{"compound": "monoclinic Mo₅Rh₃Ni₂", "space_group": "Cm", "system": "at 10 GPa", "method": "GGA-PBEsol", "density of states within about 0.2 eV of the Fermi level [states/eV per atom]": 0.875}
{"compound": "orthorhombic IrCo₂NiSi₄", "space_group": "Pmmm", "method": "PBEsol+SOC", "density of states within about 0.2 eV of the Fermi level [states/eV per atom]": 0.528}
{"compound": "Co2Ni2CuAl5", "space_group": "P2/m", "method": "r²SCAN+rVV10", "density of states within about 0.2 eV of the Fermi level [states/eV per atom]": 0.448}
{"compound": "Cs2NbI6", "space_group": "Fm-3m", "system": "-1.2% biaxial strain in the (110) plane", "method": "r²SCAN", "remark": "doubtful: a missing or small moment may come from starting with too little spin, or none", "density of states within about 0.2 eV of the Fermi level [states/eV per atom]": 1.130}
{"compound": "tetragonal ScBiS", "space_group": "P4/nmm", "method": "LDA", "remark": "doubtful: the k-mesh, or the interpolation on it, may be too coarse", "density of states within about 0.2 eV of the Fermi level [states/eV per atom]": 0.128}
{"compound": "orthorhombic AuCuS", "space_group": "Cmcm", "method": "LDA", "density of states within about 0.2 eV of the Fermi level [states/eV per atom]": 0.062}
{"compound": "hexagonal Hf₄AuZnC₂", "space_group": "P6̄m2", "method": "r²SCAN", "density of states within about 0.2 eV of the Fermi level [states/eV per atom]": 0.509}
{"compound": "monoclinic Sn₂Pb₇Si", "space_group": "Cm", "method": "SCAN+rVV10", "density of states within about 0.2 eV of the Fermi level [states/eV per atom]": 0.193}